Calculated properties

Task: estimate the hybrid DFT (HSE06) result for the point defect Mo$_{C}$ in cubic diamond (C) (charge 0, spin 1, about Td symmetry, nucleus: Mo with 12 C at 1.86 to 2.59 Å, part of the defect and with the most spin) (remark: not checked against measurements).
Answer: quadrupole coupling eQVzz/h of ⁹⁵Mo 0.00 MHz

Task: estimate the hybrid DFT (HSE06) result for interstitial Mo in α-Al2O3 (space group R-3c) (charge +1, spin 1/2, about Ci symmetry, nucleus: Mo with 6 O at 2.12 to 2.14 Å and 2 Al at 2.26 Å, part of the defect and with the most spin) (remark: not checked against measurements).
Answer: quadrupole coupling eQVzz/h of ⁹⁵Mo -6.86 MHz and field-gradient asymmetry η 0.20

Task: estimate the PBEsol on HSE06 geometries result for the point defect Mo$_{Ga}$ in wurtzite GaN (space group P6$_3$mc) (charge +1, spin 1, about C3v symmetry, nucleus: Mo with 4 N at 1.97 to 2.02 Å, part of the defect and with the most spin) (remark: not checked against measurements).
Answer: quadrupole coupling eQVzz/h of ⁹⁵Mo -0.54 MHz